The reaction [C6H5O3P]H* + Hf(NMe2)4 → [C6H5O3P]Hf(NMe2)3* + HNMe2 (Hf(NMe2)4 = tetrakis(dimethylamido)hafnium) at a full inhibitor layer of phenylphosphonic acid (bound by PhPO3H2 + OH* → PC6H5O3* + H* + H2O; 3.3 per nm²) on amorphous HfO$_{2}$ with 6.7 OH per 100 Å² of surface (lateral cell area: 1.19 nm²) was studied in HSE06-D3(BJ)//r2SCAN+rVV10 (remark: not checked against measurements; one patch of a glass that a learned potential made), where its reaction energy with the products still adsorbed, referenced to the separated reactants equals -0.68 eV.
Within rev-vdW-DF2//r2SCAN+rVV10, the reaction Ru(EtCp)2 → C14H17Ru* + H* (by C-H scission; Ru(EtCp)2 = bis(ethylcyclopentadienyl)ruthenium) at a full inhibitor layer of trimethoxy(propyl)silane (bound by Si(nPr)(OMe)3 → SiC6H15O3* + ½ H2; 1.4 per nm²), less one molecule per cell, on clean (0001) facet of Co (lateral cell area: 1.47 nm²) (remark: not checked against measurements) is found to have a reaction energy with the products still adsorbed, referenced to the separated reactants of -0.86 eV.
Within rev-vdW-DF2//r2SCAN+rVV10, the reaction Mo(CO)6 → Mo(CO)5* + CO* at a full inhibitor layer of aniline (bound by aniline → C6H6N* + ½ H2; 4.5 per nm²), less one molecule per cell, on bare TiN(100) (1.78 nm² cell) (remark: not checked against measurements) is found to have a reaction energy with the products still adsorbed, referenced to the separated reactants of 0.58 eV.
Within r2SCAN+rVV10, the reaction C4H7O* + H2 → butanal + H* at a full inhibitor layer of butanal (bound by butanal → C4H7O* + ½ H2; 5.4 per nm²) on clean (111) facet of Pt (lateral cell area: 1.67 nm²) (remark: this method missed its lab check on layers' densities and losses) is found to have a reaction energy between isolated reactants and isolated products of 0.57 eV.
Within ωB97M-V//r2SCAN+rVV10, the reaction Mo(cht)(CO)2* + H2 → MoH(CO)2(cht·H)* on β-Si3N4(0001) with 6.0 OH and 6.0 NH per nm², carrying the product of Mo(cht)(CO)3 → Mo(cht)(CO)2* + CO (1.50 nm² cell) (remark: not checked against measurements; the precursor's own reaction is doubtful; the slab has a lower form) is found to have a reaction energy with the products still adsorbed, referenced to the separated reactants of 0.92 eV.
Within HSE06-D3(BJ)//r2SCAN+rVV10, the reaction O-H* + Ru(acac)2(CO)2 → O-Ru(acac)(CO)2* + Hacac (Ru(acac)2(CO)2 = bis(acetylacetonato)dicarbonylruthenium) on amorphous Al$_{2}$O$_{3}$ with 7.2 OH per 100 Å² of surface (lateral cell area: 2.22 nm²) (remark: not checked against measurements; one patch of a glass that a learned potential made; the slab has a lower form) is found to have a reaction energy with the products still adsorbed, referenced to the separated reactants of -0.64 eV, a reaction energy between isolated reactants and isolated products of 0.79 eV and a product desorption energy of 1.43 eV.
The reaction [C4H9S]* + HfCl4 → Cl* + [C4H9S]HfCl3 at a full inhibitor layer of butanethiol (bound by BuSH + OH* → C4H9S* + H2O; 5.5 per nm²), less one molecule per cell, on hydroxylated wurtzite ZnO(0001), with 5.6 bridging OH per nm² (1.44 nm² cell) was studied in HSE06-D3(BJ)//r2SCAN+rVV10 (remark: not checked against measurements; other bonds change too; the polar slab has an unscreened field), where its reaction energy between isolated reactants and isolated products equals 1.31 eV.
The reaction Si-H* + Mo(PhEt)2 → Si-Mo(PhEt)(PhEt·H)* (Mo(PhEt)2 = bis(ethylbenzene)molybdenum) on (0001) face of 4H-SiC with a single hydrogen atom on every outermost silicon (lateral cell area: 0.98 nm²) was studied in ωB97M-V//r2SCAN+rVV10 (remark: not checked against measurements; a structure isn't fully relaxed; on the hexagonally stacked one of this polytype's two terraces; other bonds change too), where its reaction energy with the products still adsorbed, referenced to the separated reactants equals 2.28 eV.
The reaction O-H* + HfCp2Me2 → O-Hf(C5H5)Me2* + CpH (HfCp2Me2 = bis(cyclopentadienyl)dimethylhafnium) on wurtzite-type CoO(0001) surface with a bridging OH coverage of 5.7 nm⁻² (model of the native oxide of Co) (lateral cell area: 1.40 nm²) was studied in r2SCAN+rVV10 (remark: not checked against measurements), where its reaction energy with the products still adsorbed, referenced to the separated reactants equals -1.14 eV, its reaction energy between isolated reactants and isolated products equals -0.68 eV and its product desorption energy equals 0.46 eV.
The reaction O-H* + Hf(MeCp)2Me(OMe) → O-Hf(MeCp)2(OMe)* + CH4 (Hf(MeCp)2Me(OMe) = methoxo(methyl)bis(methylcyclopentadienyl)hafnium) on dimerized Si(100)-(2×1) slab bearing one OH per dimer along one side of the row and one H per dimer along the other (lateral cell area: 1.18 nm²) was studied in optB88-vdW//r2SCAN+rVV10 (remark: not checked against measurements), where its reaction energy with the products still adsorbed, referenced to the separated reactants equals -3.00 eV, its reaction energy between isolated reactants and isolated products equals -2.76 eV and its product desorption energy equals 0.24 eV.
Within RPBE//r2SCAN+rVV10, the reaction Hf(MeCp)2Me(OMe) → Hf(MeCp)2Me* + OMe* (Hf(MeCp)2Me(OMe) = methoxo(methyl)bis(methylcyclopentadienyl)hafnium) on Ru(0001) surface covered by a quarter monolayer of oxygen on hcp sites in a (2×2) pattern (lateral cell area: 1.01 nm²) (remark: not checked against measurements) is found to have a reaction energy with the products still adsorbed, referenced to the separated reactants of 1.46 eV.
Within rev-vdW-DF2//r2SCAN+rVV10, the reaction O-[C10H23Si]* + MoO2Cl2 → O-MoOCl2(O[C10H23Si])* at a full inhibitor layer of (dimethylamino)dimethyl(octyl)silane (bound by SiMe2(nOct)(NMe2) + H* → SiC10H23* + C2H7N; 2.8 per nm²) on amorphous SiO$_{2}$ with 4.1 OH per 100 Å² of surface (lateral cell area: 1.45 nm²) (remark: not checked against measurements; one patch of a glass that a learned potential made; the slab has a lower form) is found to have a reaction energy with the products still adsorbed, referenced to the separated reactants of 0.04 eV.
Within rev-vdW-DF2//r2SCAN+rVV10, the reaction C2H5O* + H2O → EtOH + OH* at a full inhibitor layer of ethanol (bound by EtOH → C2H5O* + H*; 5.1 per nm²) on bare TiSi$_{2}$(001) in the C54 phase (lateral cell area: 1.57 nm²) (remark: r2SCAN+rVV10 missed its lab check on layers' densities and losses; other bonds change too; the reference surface relaxed to a lower form; the slab has a lower form; the surface rearranged as it relaxed) is found to have a reaction energy with the products still adsorbed, referenced to the separated reactants of -0.42 eV, a reaction energy between isolated reactants and isolated products of 0.51 eV and a product desorption energy of 0.92 eV.
The reaction Ru(EtCp)2 → C14H17Ru* + H* (by C-H scission; Ru(EtCp)2 = bis(ethylcyclopentadienyl)ruthenium) at a full inhibitor layer of 1-hexene (bound by BuCHCH2 → C6H11* + ½ H2; 2.7 per nm²), less one molecule per cell, on bare Cu(111) (1.48 nm² cell) was studied in optB88-vdW//r2SCAN+rVV10 (remark: not checked against measurements), where its reaction energy with the products still adsorbed, referenced to the separated reactants equals -0.72 eV.
Within rev-vdW-DF2//r2SCAN+rVV10, the reaction MoCl5 → MoCl4* + Cl* on clean c-TaN(100), distorted (lateral cell area: 1.54 nm²) (remark: not checked against measurements; a structure isn't fully relaxed; its electronic state is in doubt; the ideal slab's distortion is peculiar to this cell) is found to have a reaction energy with the products still adsorbed, referenced to the separated reactants of -7.67 eV.
Within RPBE//r2SCAN+rVV10, the reaction SiMe3(NMe2) → C5H14NSi* + H* (by C-H scission; SiMe3(NMe2) = (dimethylamino)trimethylsilane) on clean (111) facet of Rh (lateral cell area: 0.99 nm²) (remark: not checked against measurements; its electronic state is in doubt; r2SCAN+rVV10's magnetism here may be an artefact) is found to have a reaction energy to the adsorbed products relative to the separated reactants (annealed surface) of 0.59 eV.
Within r2SCAN+rVV10, the reaction Hf(MeCp)2Me2 → Hf(MeCp)2Me* + Me* (Hf(MeCp)2Me2 = dimethylbis(methylcyclopentadienyl)hafnium) on amorphous MoO$_{3}$, OH coverage 4.1 nm⁻² (native MoOx model) (lateral cell area: 1.46 nm²) (remark: not checked against measurements; one patch of a glass that a learned potential made) is found to have a reaction energy with the products still adsorbed, referenced to the separated reactants of -1.79 eV.
Within rev-vdW-DF2//r2SCAN+rVV10, the reaction W(CO)6 → W(CO)5* + CO* at a full inhibitor layer of (dimethylamino)trimethylsilane (bound by SiMe3(NMe2) → SiC5H14N* + ½ H2; 2.0 per nm²) on clean (110) facet of W (lateral cell area: 1.48 nm²) (remark: not checked against measurements; the inhibitors move aside, over an unknown barrier) is found to have a reaction energy with the products still adsorbed, referenced to the separated reactants of -3.39 eV.
Within rev-vdW-DF2//r2SCAN+rVV10, the reaction [C4H10O3P]H* + Ru(EtCp)2 → [C4H10O3P]Ru(EtCp)* + EtCpH (Ru(EtCp)2 = bis(ethylcyclopentadienyl)ruthenium) at a full inhibitor layer of butylphosphonic acid (bound by BuPO3H2 + OH* → PC4H10O3* + H2O; 3.8 per nm²) on disordered RuO$_{2}$ layer on Ru(0001), with 3.8 OH per nm² (a model of ruthenium's native oxide) (lateral cell area: 1.57 nm²) (remark: not checked against measurements; its electronic state is in doubt; one patch of a glass that a learned potential made) is found to have a reaction energy between isolated reactants and isolated products of 1.48 eV.
The reaction Si-H* + GeCl4 → Si-GeCl3* + HCl on Si$_{0.5}$Ge$_{0.5}$(100)-(2×1):H (1 H per dimer atom) (lateral cell area: 1.22 nm²) was studied in optB88-vdW//r2SCAN+rVV10 (remark: not checked against measurements; one random arrangement of the alloy; other bonds change too), where its reaction energy with the products still adsorbed, referenced to the separated reactants equals -0.62 eV, its reaction energy between isolated reactants and isolated products equals -0.46 eV and its product desorption energy equals 0.16 eV.
Within RPBE//r2SCAN+rVV10, the reaction Ru(dmbd)(CO)3 → C9H9O3Ru* + H* (by C-H scission; Ru(dmbd)(CO)3 = tricarbonyl(2,3-dimethylbutadiene)ruthenium) on bare W-terminated (0001) WC (lateral cell area: 0.88 nm²) (remark: not checked against measurements) is found to have a reaction energy to the adsorbed products relative to the separated reactants (annealed surface) of -2.98 eV.
The reaction Mo(PhEt)(PhEt·H)* + H2 → Mo(PhEt·H)(H2)* + PhEt (with the co-reactant's H-H bond parted) on amorphous TiO2 with 4.1 OH per nm², carrying the product of O-H* + Mo(PhEt)2 → O-Mo(PhEt)(PhEt·H)* (1.46 nm² cell) was studied in optB88-vdW//r2SCAN+rVV10 (remark: not checked against measurements; one patch of a glass that a learned potential made; the precursor's own reaction is doubtful), where its reaction energy between isolated reactants and isolated products equals 1.02 eV.